With r²SCAN, we obtain for a Hg dopant on a Ga site (next to 4 Au and 8 Rh) in tetragonal MnRh4AuGa2 in P4/mmm (1 in 8) (remark: doubtful: it includes the strain energy of another functional's geometry) a substitution energy of 1.6 eV.
With HSE06, we obtain for a Ni dopant on a Fe site in cubic Sc2FePt in Fm-3m (1 in 8) (remark: doubtful: it includes the strain energy of another functional's geometry) a substitution energy of -3.3 eV.
Calculations on a Mn dopant on a Fe site in rhombohedral Nb2V3Fe in R-3m (1 in 4) with r²SCAN yield a substitution energy of -0.3 eV.
With PBEsol, we obtain for a C dopant on a P site (next to 2 Al and 2 B) in monoclinic GaAl3B2P6 in C2 (1 in 18) (remark: doubtful: the cell isn't fully relaxed) a substitution energy of 2.2 eV.
Calculations on a Lu dopant on a Sn site in Cu3Au-type Pt3Sn (1 in 8) with PET-OMat-S (machine-learned potential) yield a substitution energy of -2.8 eV.
With MACE-MPA-0+D3(BJ) (machine-learned potential), we obtain for an In dopant on a Ga site in monoclinic AgZn2GaSe4 in Pm (1 in 4) a substitution energy of 0.1 eV.
With WC, we obtain for a Ga dopant on a Si site in cubic Cs2SiH6 in Fm-3m (1 in 8) (remark: doubtful: it includes the strain energy of another functional's geometry) a substitution energy of 2.6 eV.
With N12, we obtain for an Y dopant on a Zr site in hexagonal ZrNiGa in P-62m (1 in 9) (remark: doubtful: it includes the strain energy of another functional's geometry) a substitution energy of 0.3 eV.